Computed values

compound, symmetry, case, functional, modulus of elasticity in shear [GPa], E-modulus [GPa]
Cs2BaSi4, P213, no spin, r2SCAN, 6.2, 17.1